Task: estimate the PBE+D3(BJ) result for SbB3N4 (Pmm2).
Answer: density 3.329 g/cm³, mean distance to the nearest neighbour 1.482 Å, lattice constant a 2.637 Å, lattice constant b 6.454 Å, lattice constant c 6.160 Å and mean distance from the Sb site to its 3 nearest neighbours 2.242 Å